Calculated properties

| crystal | space group | system | method | remark | result |
|---|---|---|---|---|---|
| amorphous InGaZnO4 (cooled at 3 K/ps) | - | 11 non-hydroxyl O atoms (those within 4 Å of the defect) at interstitial H (charge +1; as a hydroxyl; nearest metals In at 2.6 Å, In at 2.6 Å, In at 2.6 Å, Zn at 2.7 Å and Zn at 3.0 Å) | DFT-r2SCAN | not checked against measurements; a learned potential made the glass; without the cell's charged background, about 0.2 eV higher per unit of positive charge | initial-state contribution to the mean oxygen 1s binding-energy shift from the same atoms in the absence of the defect 0.07 eV |
| Si dangling bond (backed by three Si) with added SH near the interface of SiO2 on Si0.75Ge0.25(001) strained to Si | - | 0.8 Å deep in Si₀.₇₅Ge₀.₂₅, measured from interface 2 | DFT-r2SCAN | one site in one model; the site was built around H, so may be tight; a lower structure may be missing; its depth differs with its charge; not checked against measurements | passivation reaction energy (negative if exothermic) exchanging atoms with orthorhombic S8 and H2 molecules (Fermi level at mid-gap of Si0.75Ge0.25) -1.03 eV; defect passivation reaction energy from H₂S evolving 1/2 H₂, exothermic negative, EF at midgap of Si₀.₇₅Ge₀.₂₅ -0.75 eV |
| InP | F-43m, cubic | In vacancy sitting at the P core of a Lomer edge dislocation, Burgers vector 1/2⟨110⟩, line along ⟨110⟩, glide plane (001), core structure: 5/7 ring, one defect per 16.7 Å of line | DFT-r2SCAN | this method missed its lab check in Si; includes the potential of a charged line, which depends on the cell; the crystal between the cell's cores is strongly sheared; a neighbour fills the vacancy at the core or in the bulk | defect–dislocation interaction energy at defect charge q = +1, with attraction counted as positive 2.23 eV |
| aqueous cleavage of the Sn-O bond of Sn(OH)3-OSn(OH)2CH3 (a cluster model of a tin-oxo resist) by HF with H3O⁺ | - | via initial addition of the incoming ligand to the metal, 1 M etchant as a preformed complex, 3 added explicit waters | ωB97M-V/SMD//B3LYP-D4 | this method missed its lab check; includes the metal's uptake of water; the metal may hold too few waters; forms with a further bridge, which can be much lower, were left out | electronic energy ΔE of transition state 1 (hydrogen transfer and Sn–F bond formation) referenced to the free reactants -135.7 kJ mol⁻¹; reaction intermediate electronic energy (bond not yet cleaved, incoming non-water group coordinated to the metal, zero at infinitely separated reactants) -211.0 kJ mol⁻¹; ΔE(TS2, Sn–O cleavage) relative to separated reactants -167.8 kJ mol⁻¹ |
| amorphous In-Ga oxide (In:Ga = 2:1) | - | In atom (with a share of the trapped electrons; neighbours O at 2.10, 2.21, 2.24, 2.29 and 2.37 Å; nearest metal Ga at 3.10 Å; 2.06 Å from the defect) at an O vacancy (charge 0; the missing O was bonded to 2 In and 1 Ga; nearest metals In at 1.9 Å, In at 2.1 Å, Ga at 2.2 Å, In at 3.6 Å and In at 3.6 Å) | DFT-r2SCAN | not checked against measurements; a learned potential made the glass; it may ionize in a larger cell; with the core hole its sign may differ | In 1s XPS binding energy shift (initial-state approximation) referenced to the mean of all In sites in the defect-free film 0.58 eV; initial-state In 1s core-level shift (CLS) from the same atom's binding energy in the pristine structure 0.39 eV |
| uncovered (111) face of CoSi₂ with a terminal silicon–cobalt–silicon trilayer | - | Br atom (in Br2Si; bonded to Si; one of 2 alike) of reacted SiBr4 (split into Br2Si (on Co and Si) and 2 × Br (on Co and Si)), adsorbate coverage of 0.91 per nm² | r²SCAN ΔSCF on r²SCAN+rVV10 geometries | its lab check passed, but had no case like this; other products may be lower | binding energy of the Br 3d5/2 photoemission line (zero at the Fermi level, calibrated using one measured line) 68.86 eV |
| H-terminated Si(100)-(2×1) (one H per dimer atom) | - | etch step (*Si)2(*SiH)Si• + Br2(g) → (*Si)2(*SiH)SiBr + Br(g) (the dangling bond taking Br from Br2), computational cell spanning 1.18 nm² in the surface plane | r²SCAN+rVV10 | its k-points omit Γ, so the gap may be too wide | highest occupied level of the slab relative to the vacuum level before reaction -5.10 eV; vacuum-referenced lowest unoccupied eigenvalue of the slab prior to the step -3.97 eV; vacuum-aligned highest occupied level of the product slab, free of gaseous products -5.46 eV; lowest unoccupied eigenvalue of the reacted slab, referenced to the vacuum level, with no gas-phase products present -3.78 eV |
| amorphous-phase SrTiO₃ | - | reaction Ti-O + H2 → Ti-H + H-O of one molecule with one Ti-O bond, local environment of one typical 1.74 Å bond: 5 O around the attacked Ti, 1 Ti and 3 Sr around the departing O, with angles of 111°, 127° and 142° to the bond at the latter | rev-vdW-DF2 on r²SCAN+rVV10 geometries | not checked against measurements; a learned potential made the glass; other bonds change too; the search is unsure in glasses with a metal | ΔE(free molecule + empty glass → pre-reaction complex) 0.61 eV |
| Ge-O bond breaking in the cluster Ge(GeH₃)₂(OH)-OGeH₃, modelling the native oxide of germanium, by HF in aqueous solution | - | associative pathway, 3 additional explicit waters, etchant concentration 1 mol/L | r²SCAN-D4/SMD//B3LYP-D4 | this method missed its lab check | free energy of activation ΔG_act (25 °C, max. rise from reactants or any prior minimum) 44.7 kJ mol⁻¹; per-bond log10 TST rate (rate in s⁻¹) for 1 M etchant at T = 25 °C 5.0 |
| isolated Au adatom on Ni(111) under 1.5% biaxial tensile strain | - | - | r²SCAN+rVV10 | not checked against measurements | ΔE_hop, easy direction 0.111 eV |
| gaseous YCl2(OtBu) | - | name: (tert-butoxo)dichloroyttrium | ωB97M-V//ωB97X-D3(BJ) | - | O 2p AO contribution to the ionized MO (vertical ionization) 58 %; C 2p AO contribution to the ionized MO (vertical ionization) 24 %; Cl 3p AO contribution to the ionized MO (vertical ionization) 7 %; RMS radius of the vertically ionized orbital 1.8 angstrom |
| perovskite CaTiO₃ with 1 Ga_Ti and 1 Ta_Ti substitutions in 8 formula units | - | minimum-energy configuration among those sampled, fully optimized, P1 symmetry, a ≤ b ≤ c in pseudocubic notation | r²SCAN+rVV10 | not checked against measurements; includes local shifts around the defects | average Ti polar off-centering along a 0.017 angstrom; average polar shift of Ti in the b direction 0.007 angstrom; average polar shift of Ti in the c direction 0.025 angstrom |
| bond scission step SiH₂I₂* → SiH₂I* + I* on the Co/Si-terminated (100) facet of CoSi at an initial coverage of 8.5 Cl* per nm² | - | 1.17 nm² of surface per periodic cell | harmonic transition-state theory on rev-vdW-DF2 | this method missed its lab check on clean surfaces' barriers; the surface itself rearranges; it may split as it lands; the saddle has no imaginary mode on a rigid slab; the layer rearranges into a higher form than its reference, and a lower one may exist; the barrier may be too low, as DFT didn't follow the whole path | decadic logarithm of the forward rate coefficient in s⁻¹ at 200 °C -13.5; decadic logarithm of the forward rate coefficient in s⁻¹ at 300 °C -9.2; decadic logarithm of the forward rate coefficient in s⁻¹ at 400 °C -6.2 |
| the reaction Rh(acac)3* → Rh(CH3C(O)CHC(CH2)O)(acac)2* + H* on Rh(211) precovered with 5.6 Al per nm² | - | 1.78 nm² cell, acac: acetylacetonate | RPBE//rev-vdW-DF2 | - | TS energy vs. gas-phase reactant 0.76 eV; ETS(covered) − ETS(clean), both relative to the gas phase -0.58 eV |
| 2H-WS2 (P63/mmc) with Cl on 1.56% of the S sites (5.7×10²⁰ cm⁻³) | - | bulk layered crystal, periodic array of neutral dopants, at the undoped r2SCAN+rVV10 lattice, site symmetry m, no spin-orbit coupling | LAK on r²SCAN+rVV10 geometries | not checked against measurements; another form is close in energy, and other methods may prefer it | calculated centre of gravity of the majority-spin impurity band in the band gap above the top of the valence band 0.62 eV; calculated bottom of the majority-spin impurity band in the band gap, measured from the valence band maximum 0.58 eV; calculated in-gap IB maximum, E_max − Ev (majority spin) 0.65 eV; fractional occupation of the majority-spin impurity band in the band gap 100 %; projection of the spin-up (majority) in-gap impurity band onto the Cl atom 11 %; contribution of the atoms neighboring Cl to the majority-spin in-gap impurity band 60 % |
| monoclinic ZrO2 | P21/c | Cl on O's site next to interstitial H, charge -1, spin 1/2, on the O site with 3 Zr at a mean 2.09 Å, about C1 symmetry, nucleus: Zr with 6 O at 2.04 to 2.38 Å, 1 H at 2.11 Å and 1 Cl at 2.73 Å, 3.56 Å from the atom with the most spin | DD-PBE0 on HSE06 geometries | hardly checked against measurements for such a metal; much of the isotropic part may be the PAW potential's error; the isotropic part is numerically unsure by about 3 MHz; the orbital term is left out, and may be large; the isotropic part lacks core polarization | a_iso(⁹¹Zr) 4.82 MHz |
| amorphous Ga-Zn-O with Ga:Zn = 1:5 | - | Zn atom (bonded to 4 O at 1.93 to 2.26 Å), quenched structure 7, no defects | HSE06 on r²SCAN geometries | such values missed their lab check; a learned potential made the glass | electric quadrupole interaction constant C_Q(⁶⁷Zn) 34.4 MHz |
| Hf₀.₅Zr₀.₅O₂ + 6.25 at.% Mg + 12.5 at.% Ta (cation basis), orthorhombic Pbca, antipolar | - | relaxed lattice parameters and positions (zero stress), one Hf₁₃Zr₁₃Ta₄Mg₂O₆₄ SQS, no configurational averaging | r²SCAN+rVV10 | - | V per cation 32.79 Å³ |
| bixbyite In₂O₃ | - | molybdenum substituting for indium, C2-symmetric In site, q = +2, 1 unpaired electron(s), no free-carrier scattering | HSE06 (partly with r²SCAN force constants) + T-matrix and Boltzmann transport | the same calculation in r2SCAN missed its lab check on dopants that give free carriers; the defect's scattering is probably a little low; leaves out scattering by the defect's spin or reorientation | number density of defects degrading the 300 K lattice thermal conductivity by 10% 8.9e+19 cm^-3 |
| gaseous SiMe3(NCO) | - | name: (isocyanato)trimethylsilane | G0W0@ωB97X-D3(BJ)//ωB97X-D3(BJ) | not checked against measurements | ionization energy of occupied level 11, counted from the highest, degenerate levels grouped 22.4 eV; ionization energy of occupied level 12, counted from the highest, degenerate levels grouped 23.5 eV; ionization energy of occupied level 13, counted from the highest, degenerate levels grouped 28.7 eV; ionization energy of occupied level 14, counted from the highest, degenerate levels grouped 32.9 eV |
| saddle point for P migration into the Ni/Si-terminated (111) surface of NiSi | - | b < a < c setting, 1.3 P/nm², between the best surface site and the best site within 2.15 Å of the surface | rev-vdW-DF2 | the saddle leads to a state with a displaced host atom | maximal displacement magnitude among host atoms 1.15 angstrom; energy cost of distorting the host lattice 2.85 eV |
| β-Si₃N₄(0001) with NH₂ and NH coverages of 6.0 and 6.0 nm⁻² | - | band of the N-H stretch of weakly hydrogen-bonded NH2 bonded to Si (one mode per cell) at the reacting site before the step N-HfCl2(NH2)* + NH3 → N-HfCl(NH2)2* + HCl (earlier: HfCl4 binds at N-H and loses Cl as HCl, then NH3 replaces the grafted group's Cl with NH2, releasing HCl), cell covering 1.5 square nanometres | rev-vdW-DF2 | such values missed their lab check in r2SCAN+rVV10 | band position (harmonic approximation) 3240 1/cm |
| wurtzite AlN | P6₃mc, hexagonal | titanium substituting for aluminum, spin magnetic moments of 1 and 2 μB in charge states 0 and -1, respectively | DFT-r2SCAN | such energies were too low in their lab check | vertical absorption energy for exciting an electron from the defect at charge -1 to the conduction band 1.28 eV; classical (Franck-Condon) emission energy for radiative hole capture at charge -1 3.63 eV |
| amorphous ZrF4 | - | reaction Zr* + 4 F* + Si(CH3)3(OCH3)(g) → Zr vacancy + ZrF3(OCH3)(g) + SiF(CH3)3(g) at a top Zr atom (originally bonded to 6 F), 1.39 nm² cell | rev-vdW-DF2//r²SCAN+rVV10 | r2SCAN+rVV10 missed its lab check on which materials etch; one site of one small amorphous model | overall reaction energy per atom removed 2.23 eV |